Computed values

When a C atom (bonded to 3 H and C; C-C 1.50 Å) of intact adsorbed Si(OEt)4 on fluorinated monoclinic HfO2(-111), with 18.3 F per nm² (coverage 0.76 per nm²) is calculated with r2SCAN ΔSCF on r2SCAN+rVV10 geometries (remark: its lab check passed, but had no case like this; the surface is metastable, as it has a lower form; a bond of the surface opens), the C 1s BE (vs. E_vac of the adsorbate-free surface, one-point calibration to experiment) is 291.08 eV.
When a C atom (bonded to 3 H and C) of intact adsorbed AlH3(NEtMe2) on hydroxyl-terminated α-Al₂O₃(0001) at a bridging OH coverage of 15.3 nm⁻² (coverage 0.73 per nm²) is calculated with r2SCAN ΔSCF on r2SCAN+rVV10 geometries (remark: its lab check passed, but had no case like this), the C 1s BE (vs. E_vac of the adsorbate-free surface, one-point calibration to experiment) is 289.93 eV.
We ran PBEsol ΔSCF on r2SCAN+rVV10 geometries on a C atom (in C5H7O2; bonded to H and 2 C) of reacted acetylacetone (enol) (split into C5H7O2 (on In) and H (on O)) on surface-fluorinated bixbyite In₂O₃(111) (3.4 F_br/nm²) (coverage 0.56 per nm²) (remark: its lab check passed, but had no case like this; other products may be lower) and found that its C 1s BE (vs. E_vac of the adsorbate-free surface, one-point calibration to experiment) is 289.62 eV.
We ran HSE06 ΔSCF on r2SCAN+rVV10 geometries on a C atom (bonded to 2 H, N and C; C-N 1.46 Å, C-C 1.52 Å; one of 7 alike) of intact adsorbed Hf(NEt2)4 on amorphous SiO₂ surface with F at an areal density of 4.1 atoms/nm² (coverage 0.69 per nm²) (remark: its lab check passed, but had no case like this; one small patch, and a learned potential made the glass; the surface is metastable, as it has a lower form) and found that its C 1s BE (vs. E_vac of the adsorbate-free surface, one-point calibration to experiment) is 291.19 eV.
When a C atom (in C2H3O2; bonded to 2 O and C) of reacted acetic acid (split into C2H3O2 (on Ta) and H (on O)) on amorphous Ta2O5 with 4.7 OH per nm² (coverage 0.79 per nm²) is calculated with PBEsol ΔSCF on r2SCAN+rVV10 geometries (remark: its lab check passed, but had no case like this; one small patch, and a learned potential made the glass; the surface is metastable, as it has a lower form; other products may be lower), the C 1s BE (vs. E_vac of the adsorbate-free surface, one-point calibration to experiment) is 293.09 eV.
When a C atom (bonded to O, and to O and Zn of the surface) of intact adsorbed CO on hydroxylated wurtzite ZnO(0001), with 5.6 bridging OH per nm² (coverage 0.92 per nm²) is calculated with PBEsol ΔSCF on r2SCAN+rVV10 geometries (remark: the slab has an unscreened polarization field; the slab's own field lowers the top's lines by roughly 0.2 eV against the substrate's; a bond of the surface opens), the C 1s BE (vs. E_vac of the adsorbate-free surface, one-point calibration to experiment) is 290.11 eV.
When a C atom (in a molecule with no bond to the surface; bonded to 3 H and Hf) of intact adsorbed Hf(MeCp)2Me(OMe) on β-Si₃N₄(0001) surface with 6.0 NH₂ and 6.0 NH groups per nm² (coverage 0.67 per nm²) is calculated with r2SCAN ΔSCF on r2SCAN+rVV10 geometries (remark: its lab check passed, but had no case like this), the C 1s BE (vs. E_vac of the adsorbate-free surface, one-point calibration to experiment) is 287.26 eV.
When a C atom (bonded to 3 H and Ga; one of 3 alike) of intact adsorbed GaMe3 on hydroxylated anatase TiO2(001), with 4.7 terminal OH per nm² (coverage 0.78 per nm²) is calculated with PBEsol ΔSCF on r2SCAN+rVV10 geometries (remark: its lab check passed, but had no case like this; the real surface's full reconstruction is left out), the C 1s BE (vs. E_vac of the adsorbate-free surface, one-point calibration to experiment) is 288.61 eV.
We ran HSE06 ΔSCF on r2SCAN+rVV10 geometries on a C atom (in CH3; bonded to 3 H, and to Ga of the surface) of reacted Pt(MeCp)Me3 (split into C8H13Pt (on Ga and N) and CH3 (on Ga)) on clean GaN(101̄0) (coverage 1.01 per nm²) (remark: its lab check passed, but had no case like this; other products may be lower) and found that its C 1s BE (vs. E_vac of the adsorbate-free surface, one-point calibration to experiment) is 288.42 eV.
When a C atom (bonded to 3 H and C; one of 2 alike) of intact adsorbed Ru(EtCp)2 on bare Si0.5Ge0.5(100), with buckled dimers (p(2×2)) (coverage 0.82 per nm²) is calculated with HSE06 ΔSCF on r2SCAN+rVV10 geometries (remark: its lab check passed, but had no case like this; one random arrangement of the alloy; partly dissociated, with a bond stretched by over 18%), the C 1s BE (vs. E_vac of the adsorbate-free surface, one-point calibration to experiment) is 289.95 eV.
We ran PBEsol ΔSCF on r2SCAN+rVV10 geometries on a C atom (in CO; bonded to O, and to 3 W of the surface) of reacted Mo(CO)6 (split into C5MoO5 (on O) and CO (on W)) on W(110) slab with a p(2×1) array of O adatoms in threefold-coordinated hollows (½ monolayer) (coverage 0.88 per nm²) (remark: its lab check passed, but had no case like this; other products may be lower) and found that its C 1s core-level binding energy relative to E_F (calibrated against one experimental peak) is 285.27 eV.
When a C atom (in CH3; bonded to 3 H, and to Si of the surface) of reacted Hf(MeCp)2Me(OMe) (split into C13H17ClHfO (with Cl from the slab, with no bond to the surface) and CH3 (on Si)) on Cl–Si(100)(2×1) with one Si–Cl bond per dimer atom (coverage 0.42 per nm²) is calculated with PBEsol ΔSCF on r2SCAN+rVV10 geometries (remark: its lab check passed, but had no case like this; other products may be lower), the C 1s BE (vs. E_vac of the adsorbate-free surface, one-point calibration to experiment) is 288.96 eV.
When a C atom (bonded to 2 C and 2 Co) of intact adsorbed dicobalt hexacarbonyl tert-butylacetylene on clean Ru(0001) surface (coverage 0.63 per nm²) is calculated with r2SCAN ΔSCF on r2SCAN+rVV10 geometries (remark: its lab check passed, but had no case like this; partly dissociated, with a bond stretched by over 18%), the C 1s core-level binding energy relative to E_F (calibrated against one experimental peak) is 283.22 eV.
When a C atom (in C6H18N3Zr; bonded to 3 H and N; C-N 1.45 Å; one of 5 alike) of the adsorbed product of the step Zr(NMe2)4 → Zr(NMe2)3* + NMe2* on clean (100) surface of germanium with p(2×2) ordering of buckled dimers (coverage 0.78 per nm²) is calculated with PBEsol ΔSCF on r2SCAN+rVV10 geometries (remark: its lab check passed, but had no case like this; the product may have lower forms), the C 1s BE (vs. E_vac of the adsorbate-free surface, one-point calibration to experiment) is 291.07 eV.
When a C atom (in C4H10AlO; bonded to 3 H and C; one of 2 alike) of the adsorbed product of the step AlMe2(OiPr) → AlMe(OiPr)* + Me* on clean Cu(111) surface (coverage 1.14 per nm²) is calculated with RPBE ΔSCF on r2SCAN+rVV10 geometries (remark: its lab check passed, but had no case like this; the product may have lower forms), the C 1s core-level binding energy relative to E_F (calibrated against one experimental peak) is 284.70 eV.
We ran r2SCAN ΔSCF on r2SCAN+rVV10 geometries on a C atom (in C5H7O2, which has no bond to the surface; bonded to 3 H and C; one of 2 alike) of reacted acetylacetone (enol) (split into C5H7O2 (with no bond to the surface) and H (on N)) on AlN(101̄0) with one NH₂ on each surface Al atom and one H on each surface N atom (coverage 1.08 per nm²) (remark: its lab check passed, but had no case like this; other products may be lower) and found that its C 1s BE (vs. E_vac of the adsorbate-free surface, one-point calibration to experiment) is 289.29 eV.
We ran PBEsol ΔSCF on r2SCAN+rVV10 geometries on a C atom (bonded to 3 H and C; one of 4 alike) of intact adsorbed SiH3(NiPr2) on clean monoclinic ZrO₂(1̄11) surface (coverage 0.75 per nm²) (remark: its lab check passed, but had no case like this) and found that its C 1s BE (vs. E_vac of the adsorbate-free surface, one-point calibration to experiment) is 289.53 eV.